Computed values

Ru(0001) (clean surface), N atom (bonded to 3 F, and to Ru of the surface) of intact adsorbed NF3, adsorption density 0.99 nm⁻²
functional: r2SCAN on r2SCAN+rVV10 geometries
remark: at best metastable, as a reacted form is lower
Bader charge of N (ground state): 0.68 e
Bader charge of N (with the core hole, counting its charge): 0.25 e
adsorbate's gain of Bader electrons with the core hole (which overstates the charge transfer): 1.08

bare C54-TiSi2(001), N atom (bonded to 2 C and Hf) of intact adsorbed HfCp(NMe2)3, coverage 0.64 per nm²
functional: r2SCAN on r2SCAN+rVV10 geometries
remark: the thin slab distorts; the surface is metastable, as it has a lower form; partly dissociated, with a bond stretched by over 18%
Bader charge of N (ground state): -1.26 e

additional N atom in a-Ti42Si8N50, in one cell, at the most stable site, with nearby atoms Si 1.72, Ti 2.09, Ti 2.12, Ti 2.27, Ti 2.60 Å away
functional: r2SCAN meta-GGA
remark: a learned potential made the glass
Bader charge of N: -1.93 e
rough partial volume of N: 2.9 Å³
largest displacement of a host atom (one of Ti): 1.43 Å

bare (10-10) face of beta-Si3N4, surface N atom (bonded to H and 2 Si; 0.1 Å below the adsorbate-free surface's top heavy atom) beside reacted HF (split into F (on Si) and H (on N)), adsorption density 0.76 nm⁻²
functional: r2SCAN on r2SCAN+rVV10 geometries
remark: other products may be lower
Bader charge of N (ground state): -1.98 e
Bader charge of N (with the core hole, counting its charge): -1.58 e

α-cristobalite SiO2(101) with 4.9 single silanols per nm², N atom (in C9H27N3Sn; bonded to 2 C and Sn) of reacted Sn(iPr)(NMe2)3 (turned into C9H27N3Sn (with H2 from the slab, on O)), coverage 0.61 per nm²
functional: r2SCAN on r2SCAN+rVV10 geometries
remark: other products may be lower
Bader charge of N (ground state): -1.28 e
Bader charge of N (with the core hole, counting its charge): -1.19 e
adsorbate's gain of Bader electrons with the core hole (which overstates the charge transfer): 0.09

hydroxylated (-111) surface of monoclinic HfO2 with 2.3 terminal and 2.3 bridging OH groups per nm², N atom (in C9H17HfN2O3; bonded to 2 C and Hf, and to Hf of the surface; one of 2 alike) of the adsorbed product of the step O-Hf(C5H5)(NMe2)2* + O3 → O-Hf(C5H5)(NMe2)(NMeCH2-OOOH)* (earlier: HfCp(NMe2)3 binds at O-H and loses NMe2 as HNMe2), adsorption density 0.76 nm⁻²
functional: r2SCAN on r2SCAN+rVV10 geometries
remark: the product may have lower forms
Bader charge of N (ground state): -1.30 e
Bader charge of N (with the core hole, counting its charge): -1.20 e
adsorbate's gain of Bader electrons with the core hole (which overstates the charge transfer): 0.22
range of the initial-state N 1s shifts over the like atoms (highest less lowest): 0.18 eV

clean CoSi2(111) with the surface stacking sequence Si/Co/Si, N atom (bonded to 2 C and Si, and to Si of the surface) of intact adsorbed SiH3(NEt2), adsorption density 0.91 nm⁻²
functional: r2SCAN on r2SCAN+rVV10 geometries
remark: at best metastable, as a reacted form is lower
Bader charge of N (ground state): -1.57 e
Bader charge of N (with the core hole, counting its charge): -1.36 e
adsorbate's gain of Bader electrons with the core hole (which overstates the charge transfer): 0.37

bare Si(100), with buckled dimers (p(2×2)), N atom (bonded to 2 C and Hf, and to Si of the surface; one of 2 alike) of intact adsorbed HfCp(NMe2)3, coverage 0.85 per nm²
functional: r2SCAN on r2SCAN+rVV10 geometries
remark: partly dissociated, with a bond stretched by over 18%
Bader charge of N (ground state): -1.46 e
Bader charge of N (with the core hole, counting its charge): -1.32 e
adsorbate's gain of Bader electrons with the core hole (which overstates the charge transfer): 0.22
range of the initial-state N 1s shifts over the like atoms (highest less lowest): 0.05 eV

p(2×1)-O/Mo(110) (0.5 ML, threefold hollow), N atom (in C2H6N; bonded to 2 C, and to 2 Mo of the surface) of reacted HfCp(NMe2)3 (split into C9H17HfN2 (on Mo and O) and C2H6N (on Mo)), adsorption density 0.89 nm⁻²
functional: r2SCAN on r2SCAN+rVV10 geometries
remark: other products may be lower
Bader charge of N (ground state): -1.19 e
Bader charge of N (with the core hole, counting its charge): -1.18 e
adsorbate's gain of Bader electrons with the core hole (which overstates the charge transfer): 0.62

a-Al2O3 between two Mo(110) contacts (6.2 extra O/nm²), added N atom (bonded to 1 Al at 1.87 Å and 3 Mo at 2.01 to 2.11 Å; 1.3 Å outside the electrode's outer plane) at interstitial N (1.3 Å outside the electrode's outer plane) in a stack
functional: r2SCAN meta-GGA
remark: one small model of the interface; the stack has a lower, rebuilt form; includes a wider rearrangement of the stack
Bader charge of N (ground state): -1.57 e

wurtzite AlN, V_N–H_i center, in the q = 0 charge state
functional: r2SCAN meta-GGA
Bader charge of N (one atom 3.2 Å from the defect's centre): -2.40 e
Bader charge of N (mean over 2 atoms 3.3 Å from the defect's centre): -2.40 e
Bader charge of N (one atom 3.5 Å from the defect's centre): -2.39 e
Bader charge of Al (mean over 2 atoms 3.6 Å from the defect's centre): 2.40 e

h-BN [P63/mmc], C_B, defect charge +1, lattice constants taken from experiment
functional: r2SCAN meta-GGA
Bader charge of N (mean over 3 atoms 1.4 Å from the defect's centre): -1.81 e
Bader charge of B (mean over 6 atoms 2.5 Å from the defect's centre): 2.22 e
Bader charge of N (mean over 3 atoms 2.9 Å from the defect's centre): -2.21 e
Bader charge of N (mean over 2 atoms 3.3 Å from the defect's centre): -2.22 e
Bader charge of B (one atom 3.6 Å from the defect's centre): 2.22 e

amorphous Al2O3 with 7.2 OH per nm², N atom (bonded to 2 C and Si, and to Al of the surface) of intact adsorbed SiH2(NMe2)2, coverage 0.90 per nm²
functional: r2SCAN on r2SCAN+rVV10 geometries
remark: one small patch, and a learned potential made the glass; the surface is metastable, as it has a lower form
Bader charge of N (ground state): -1.56 e
Bader charge of N (with the core hole, counting its charge): -1.36 e
adsorbate's gain of Bader electrons with the core hole (which overstates the charge transfer): 0.12

wurtzite GaN, Ge_Ga–N_i center, in the q = 0 charge state
functional: r2SCAN meta-GGA
Bader charge of N (one atom 0.8 Å from the defect's centre): -1.14 e
Bader charge of N (one atom 1.4 Å from the defect's centre): -1.11 e
Bader charge of Ga (mean over 2 atoms 2.5 Å from the defect's centre): 1.62 e
Bader charge of N (mean over 2 atoms 2.5 Å from the defect's centre): -1.60 e
Bader charge of Ga (one atom 2.7 Å from the defect's centre): 1.65 e
Bader charge of N (one atom 2.8 Å from the defect's centre): -1.61 e

clean (010) face of orthorhombic NiSi (Pnma, shortest axis b), N atom (bonded to 2 H and N) of intact adsorbed N2H4, adsorption density 0.89 nm⁻²
functional: r2SCAN on r2SCAN+rVV10 geometries
remark: the thin slab distorts; the surface is metastable, as it has a lower form; at best metastable, as a reacted form is lower
Bader charge of N (ground state): -0.77 e
Bader charge of N (with the core hole, counting its charge): -0.94 e
adsorbate's gain of Bader electrons with the core hole (which overstates the charge transfer): 0.51

metal-insulator-metal stack (amorphous ZrO2, TiN(001) electrodes, O excess of 5.2 atoms/nm²), N atom (bonded to 6 Ti at 2.10 to 2.12 Å; 4.3 Å into the electrode from the electrode's outer plane) in a stack
functional: r2SCAN meta-GGA
remark: one small model of the interface
Bader charge of N (ground state): -1.85 e

bare Ge(100), with buckled dimers (p(2×2)), N atom (bonded to 2 C, and to Ge of the surface) of intact adsorbed pyridine, coverage 0.78 per nm²
functional: r2SCAN on r2SCAN+rVV10 geometries
remark: less sure, as electrons probably drifted into a level that the hole pulls down
Bader charge of N (with the core hole, counting its charge): -1.25 e
adsorbate's gain of Bader electrons with the core hole (which overstates the charge transfer): 0.50

Ir(111) (clean surface), N atom (in C6H18N3Si; bonded to 2 C and Si) of reacted SiH(NMe2)3 (split into C6H18N3Si (on Ir) and H (on Ir)), adsorption density 0.98 nm⁻²
functional: r2SCAN on r2SCAN+rVV10 geometries
remark: other products may be lower
Bader charge of N (ground state): -1.55 e

InAs [F-43m], N_As at the (111) intrinsic stacking fault, in the q = 0 charge state
functional: r2SCAN (VASP)
Bader charge of N (on the site nearest the fault plane): -1.3 e
shortest N-In distance (on the site nearest the fault plane): 2.275 Å
displacement of N off its site (on the site nearest the fault plane): 0.00 Å
Bader charge of N (far from the fault): -1.3 e
shortest N-In distance (far from the fault): 2.276 Å
displacement of N off its site (far from the fault): 0.00 Å

HfZrO4 [Pc], N_O, polar orthorhombic phase, Hf and Zr in alternate (001) planes, charge +3, on the O site with 2 Zr at 2.04 to 2.16 Å and 1 Hf at 2.13 Å, atom: N with 2 O at 1.45 to 1.46 Å, 1 Zr at 2.18 Å and 2 Hf at 2.19 to 2.78 Å, part of the defect
functional: r2SCAN meta-GGA
Bader charge of N (ground state): -0.25 e

bare TiN(100), N atom (bonded to 2 C and Hf) of intact adsorbed Hf(NMe2)4, coverage 0.86 per nm²
functional: r2SCAN on r2SCAN+rVV10 geometries
remark: the hole is probably overscreened in this small cell; a charge-transfer final state, so the main line may lie higher
Bader charge of N (with the core hole, counting its charge): -1.19 e
adsorbate's gain of Bader electrons with the core hole (which overstates the charge transfer): 0.73

sinoite (Si2N2O), V_O, in the q = 0 charge state
functional: r2SCAN meta-GGA
remark: the vacancy's electrons may be shared out unevenly
Bader charge of N (one atom 3.6 Å from the defect's centre): -2.31 e
Bader charge of Si (mean over 2 atoms 3.6 Å from the defect's centre): 3.12 e

Al3Sc [Pm-3m], N trapped at a vacancy of Al, N next to 3 Al and 2 Sc
functional: r2SCAN meta-GGA
Bader charge of N: -2.41 e
Bader volume of N: 16.1 Å³

pristine am-InGaZnO4 surface, N atom (bonded to 2 C and Hf, and to Zn of the surface) of intact adsorbed HfCp(NMe2)3, adsorption density 0.86 nm⁻²
functional: r2SCAN on r2SCAN+rVV10 geometries
remark: one small patch, and a learned potential made the glass
Bader charge of N (ground state): -1.26 e
Bader charge of N (with the core hole, counting its charge): -1.19 e
adsorbate's gain of Bader electrons with the core hole (which overstates the charge transfer): 0.23